DFT results

- ilmenite silver bismuthate, after r2SCAN structural relaxation: LAK + Boltzmann transport with a constant mean free path (remark: the same calculation in r2SCAN missed its lab check; its Fermi surface is small, so slight doping could change this greatly) apparent carrier density from the size of the mean Hall coefficient at 295 K 0.0885 ×10²² cm⁻³, Hall mobility at 295 K per nm of mean free path 3.07 cm²/(V s)